| formula | system | theory | net spin on all the Mo atoms [electrons] | net spin on all the Si atoms [electrons] |
|---|---|---|---|---|
| silicon | molybdenum substitutional (Mo_Si), charge state -1, S = 1/2, approximately D_2d symmetry | HSE | 1.01 | -0.01 |